Simulation summary

At the r2SCAN level, Pb3Si3Ge2 (space group Pmm2) shows a formation energy from the elements of 0.3 eV/atom.
At the r2SCAN level, PdAuZn intermetallic (space group I4mm) shows an electrical resistivity at 300 K of 6 μΩ cm.
According to LDA, ZrSn3S4Se4 (space group P3m1) has an electron band mass of 0.62 m_e.
At the PBEsol level, Ta2W3Nb2 (space group R-3m) (remark: without LO-TO splitting) shows a highest-frequency Γ mode without LO–TO splitting of 234 cm^-1.
At the r2SCAN level, Ga4As2BiP (space group I-4) (+0.8% biaxial strain in the (110) plane) shows an E_strain of 1.384 meV atom⁻¹ and a mean in-plane normal stress in the tension-positive convention of 1.138 GPa.
At the DSH level, Ra2AsPH2 (space group Pm) shows a calculated energy band gap of 2.1 eV.
At the TPSS level, HfTa2W3 (space group Amm2) (on the lattice of TiTa2W3) shows a density of states within about 0.2 eV of the Fermi energy of 0.858 states/eV per atom.
At the rVV10 level, CuAgBr2Cl2 (space group C2) (remark: not the ground state) shows a magnetic moment of 0.1 μB per atom.
According to LDA, CaTi2Ir2 intermetallic (space group I4/mmm) has a density of states within about 0.2 eV of the Fermi energy of 0.842 states/eV per atom.
According to PET-OMAD-S (machine-learned potential), SrIrCuZn intermetallic (space group R3m) has a V/N of 21 A^3/atom.
At the r2SCAN level, the yttrium lutetium cobalt carbide Y3LuCo4C4 (space group I-42m) shows a density of states within about 0.4 eV of the Fermi energy of 0.463 states/eV per atom, a spin polarization around the Fermi energy of -23.21 %, a maximum zone-centre vibrational frequency of the computational cell of 835.7 cm^-1, a maximum spin magnetic moment on a single atom of 1.162 μB and an alloy formation enthalpy from the P42/mmc parent compounds YCoC and LuCoC of 2.125 meV atom⁻¹.
At the HISS level, YNi4Sn intermetallic (space group Cmmm) shows a calculated energy band gap of 0.0 eV.
According to LDA+SOC, the francium bismuth nitride FrBiN2 (space group Fd-3m) has a formation energy from the elements of 0.9 eV/atom.
According to PBEsol, ε-Ti2N (-3% biaxial strain in the (110) plane, other dimensions held) has a frequency of the lowest Γ-point optical mode (negative values denote imaginary frequencies) of 53.80 cm^-1.
According to HSE06, Hf4InGa intermetallic (space group C2/m) has a density of states within about 0.2 eV of the Fermi energy of 0.355 states/eV per atom.
According to DD-PBE0, rhombohedral NaN3 has a calculated energy band gap of 7.7 eV.
At the r2SCAN level, wolframite-type NiWO4 (-3% biaxial strain in the (100) plane) (remark: not the ground state) shows a frequency of the lowest Γ-point optical mode (negative values denote imaginary frequencies) of 103.7 cm^-1.
At the EAM (force field) level, ZrTiMoCu intermetallic (space group F-43m) shows a frequency of the lowest Γ-point optical mode (negative values denote imaginary frequencies) of 195.0 cm^-1.
According to PBEsol on HSE06 bands + SOC, SnSiGe2 (space group P-4m2) (at 2 GPa) has a Tr(μ_h)/3 at room temperature of 3371 cm² V⁻¹ s⁻¹ and a hole mobility in the ab plane at room temperature of 3470 cm² V⁻¹ s⁻¹.
According to HSE06, the francium manganese iodide Fr2MnI6 (space group Fm-3m) (remark: doubtful) has a m_h* (harmonic average over directions) of 1.026 m_e.
According to r2SCAN+D3(BJ), the barium gold aluminum germanide BaAuAl2Ge (space group I4mm) has a density of states within about 0.2 eV of the Fermi energy of 0.276 states/eV per atom.
According to PBEsol, the hafnium molybdenum carbide HfMoC2 (space group P6_3/mmc) has a density of states within about 0.2 eV of the Fermi energy of 0.033 states/eV per atom.
At the PBEsol level, BaSrCd2Zn2 intermetallic (space group P-3m1) (remark: doubtful) shows a density of states within about 0.2 eV of the Fermi energy of 0.829 states/eV per atom.
According to TM, the cobalt zinc germanide Co2ZnGe2 (space group P-3m1) has a formation energy from the elements of -0.2 eV/atom.